{"formula": "Pt2Ta", "sg": "Cmcm", "xc": "MACE-MPA-0 (machine-learned potential)", "ΔEf [eV per atom]": -0.76}
{"formula": "CoLaBaSe4", "sg": "I4mm", "xc": "DFT (PBEsol)", "DOS near EF (about ±0.2 eV) [states/eV per atom]": 0.539, "Hill shear modulus [GPa]": 20.84, "E_VRH [GPa]": 55.54, "stiffness matrix element C11 [GPa]": 86.05, "stiffness matrix element C12 [GPa]": 46.94, "stiffness matrix element C13 [GPa]": 38.49}
{"formula": "PtPbO4", "sg": "Cmmm", "xc": "optB86b-vdW", "cell volume per atom [Å3/atom]": 12.9}
{"formula": "CSbO3", "sg": "R-3m", "case": "same cell size and shape as CBiO3", "xc": "MS-B86bl", "calculated bandgap energy [eV]": 1.79}